Simulation summary

| formula | symmetry | functional | rigidity modulus [GPa] | modulus of elasticity in tension [GPa] | Poisson ratio | crystal density [g cm⁻³] | bulk modulus of elasticity [GPa] | Ranganathan–Ostoja-Starzewski anisotropy index | observed |
|---|---|---|---|---|---|---|---|---|---|
| F$_{3}$La | No. 59 | r2SCAN | 31.2 | 82.9 | 0.33 | 6.42 | 49.0 | 7.5 | F3La (P-3c1): shear modulus 46 GPa, Young's modulus 120 GPa, Poisson's ratio 0.32, density 5.9 g/cm³ (293 K), bulk modulus 100 GPa |
| F$_{6}$MnSnZn | No. 163 | r2SCAN+U | 21.1 | 57.5 | 0.37 | 4.49 | 67.4 | 1.3 | - |